Calculated properties

Measurements on unstrained TaYO4 (phase not stated) find an optical gap of 5.0 eV (luminescence excitation spectrum). DFT-HSE06 gives TaYO4 in Cmc2_1 (-1.5% uniaxial strain along [001]) a computed band gap of 5.09 eV.
M05 gives InTlP2S6 in P2_1 a computed band gap of 3.46 eV.
sX-LDA gives SbInF6 in R-3 a computed band gap of 4.30 eV.
HSE06+D3 predicts that C14H18Ag2Cl4N2 in C2/m has a computed band gap of 1.56 eV.
r2SCANh predicts that Zn8HgCdSe6Te4 in C2 has a computed band gap of 1.51 eV.
DFT-HSE06 predicts that GaIn3P4O16 in C2 has a computed band gap of 4.56 eV.
HSE12s gives Fe13Ge3 in Pm-3m (+3% uniaxial strain along [111], other dimensions held) a computed band gap of 0.00 eV.
SCAN gives SnSi2 in P3m1 (remark: doubtful: so small a gap may close between the k-points) a computed band gap of 0.08 eV.
DFT-HSE06 predicts that PdIrLaSb2 in P4/nmm (on the lattice of LaCoPdSb2) has a computed band gap of 0.00 eV.
DFT-HSE06 predicts that Ag2Tl2SeS in P4mm has a computed band gap of 1.03 eV.
DFT-r2SCAN gives Ag3CuTi4Zr4 in Cm (+3% biaxial strain in the (010) plane) a computed band gap of 0.00 eV.
DFT-r2SCAN predicts that a sheet of SbTeCl has a computed band gap of 1.79 eV.